Computed values

the reaction Al(CH3CH(CH2)CH3)2I* → Al(CH3CH(CH2)CH3)I* + CH3CH(CH2)CH3* on Al/Sc-terminated Al3Sc(111); harmonic transition-state theory on r2SCAN+rVV10//rev-vdW-DF2 (remark: the same calculation in rev-vdW-DF2 missed its lab check on barriers); log10 of the backward rate constant in s⁻¹ (300 °C, per site at unit coverages) 5.1; log10 of the reaction probability per collision from the gas (300 °C) 0.0
gaseous Pt(O2CH)2, name: bis(formato)platinum; ωB97M-V//ωB97X-D3(BJ) (remark: not checked against measurements); vertical ionization energy 9.60 eV; adiabatic ionization energy 9.43 eV; vertical electron affinity 0.23 eV; adiabatic electron affinity (the anion is rearranged) 1.92 eV; anion vertical detachment energy (the anion is rearranged) 3.79 eV
Ir (Fm-3m), Ru diffusion by exchange with a vacancy, on Ir's site, paired with a vacancy of Ir; r2SCAN meta-GGA (remark: this method missed its lab check on differences between solutes); activation energy of diffusion with equilibrium vacancies 4.38 eV; activation energy of diffusion at a fixed vacancy concentration 2.73 eV
N–Cs pair (neutral atoms, isolated), lowest electronic state found, classical scattering by the repulsive part of the potential, by centre-of-mass energy; scalar-relativistic LDA (remark: not checked against measurements); momentum-transfer cross section (at 100 eV) 3.09 Å²; momentum-transfer cross section (at 300 eV) 1.82 Å²; momentum-transfer cross section (at 1000 eV) 0.869 Å²; momentum-transfer cross section (at 3000 eV) 0.389 Å²
gas-phase CO⁺ formation via e⁻ + Ir(C2H4)(CO) → Ir(C2H4) + CO⁺ + 2e⁻; CCSD(T)//ωB97X-D3(BJ) (remark: not checked against measurements); thermochemical threshold energy at 0 K 16.25 eV
loss of one O atom from adsorbed HCO to the Mo(111) surface, leaving CH* and O*; optB88-vdW//rev-vdW-DF2 (remark: the same calculation in rev-vdW-DF2 missed its lab check); activation barrier from the adsorbed reactant 0.43 eV
non-crystalline MgSiO3, reaction Si-O + HF → Si-F + H-O of one molecule with one Si-O bond, lowest found in a search over such bonds; PBE0-D3(BJ) on r2SCAN+rVV10 geometries (remark: barely checked against measurements; a learned potential made the glass; probably about 0.2 eV too low, to judge by coupled cluster on molecules; the search is unsure in glasses with a metal; the molecule may have easier ways to react; the attacked bond doesn't fully break); transition-state energy (relative to the free gas and the empty glass) -0.18 eV
gaseous Mn(allyl)2, name: bis(allyl)manganese; B2GP-PLYP-D3(BJ)//ωB97X-D3(BJ) (remark: not checked against measurements; a ground state's spin is unsure); anion vertical detachment energy 0.77 eV
Si substituting for Co at the coincidence interface of Si-terminated CoSi2(111) with N-terminated WC-type TaN(0001), one antisite atom per 0.86 nm², matched at 7:12 surface cells, rotated by 10.9°, TaN strained by -2.2% and -2.2%; RPBE (remark: the same calculation in r2SCAN missed its lab check; an idealized interface, with no sites tried inside the TaN; a lower structure may exist; the clean interface may be only metastable; the conductor would break within itself first; the fracture surfaces are metastable); Rice-Wang change in the work of separation per antisite atom (negative if embrittling) (antisite atom on the CoSi2 fracture surface) -0.27 eV
wurtzite BeO (P6_3mc), diffusion of the Cu(Be)-V(Be) complex, path: the lowest for long-range travel within one plane, charge -2; DFT (PBEsol) (remark: a rival form or path lies close; the supercell may bias an open shell's anisotropy; not checked against measurements); lowest principal value of the saddle's elastic dipole less the ground state's orientation average (positive if it expands the crystal) -5.0 eV; middle principal value of the saddle's elastic dipole less the ground state's orientation average (positive if it expands the crystal) -3.6 eV; highest principal value of the saddle's elastic dipole less the ground state's orientation average (positive if it expands the crystal) 7.8 eV
HfAl (Cmcm), V_HfV_Al; RPBE + transition-state theory with r2SCAN vibrations (remark: the same calculation in r2SCAN missed its lab check on diffusion in compounds; a lower path may exist); log10 of the defect's own diffusion coefficient in cm²/s at 300 °C (along a) -8.5
gaseous LaCl3(NHMe2)⁺, doublet, in loosely held pieces, cation of: trichloro(dimethylamine)lanthanum; ωB97X-D3(BJ); shortest La-Cl distance 2.562 Å; La-N distance 4.006 Å
amorphous SiO2 of ordinary density, built by bond switching, one CO molecule, at one cell's bottleneck, in a ring of 10 Si and 10 O atoms, centred 2.5 Å from the nearest atom of the undisturbed glass, closest contact O to O 2.68 Å, at the transition state; r2SCAN+rVV10 (remark: the glass is a bond-switching model); Bader charge of the molecule -0.02 e; bond length in the molecule 1.138 Å; largest displacement of an atom of the glass 0.19 Å; strain energy of the glass 0.12 eV
gaseous HfMeF2, name: difluoro(methyl)hafnium; ωB97M-V//ωB97X-D3(BJ); change in the cation's energy on relaxing from the neutral's geometry -0.41 eV; change in the anion's energy on relaxing from the neutral's geometry -0.02 eV
NiSi (Pnma), unsupported (001) film with a thickness of 3.06 nm, made, 44 atomic layers, both faces Si-terminated and cut 0.59 Å above the next Ni layer, 300 K, current along [010], by projection on atomic spheres; r2SCAN meta-GGA (remark: a slightly lower magnetic state may exist); share of the ballistic conductance (layer 1 from the top, Si) 1.9 %; share of the ballistic conductance (layer 2 from the top, Ni) 4.8 %; share of the ballistic conductance (layer 3 from the top, Ni) 3.9 %; share of the ballistic conductance (layer 4 from the top, Si) 0.9 %; share of the ballistic conductance (layer 5 from the top, Si) 0.9 %; share of the ballistic conductance (layer 6 from the top, Ni) 3.5 %
wurtzite GaN with La on 16.7% of the cation sites, (0001) film at +3% biaxial strain, one quasi-random Ga40La8N48 cell; r2SCAN meta-GGA (remark: not checked against measurements); longitudinal sound speed along c at open circuit 6.72 km/s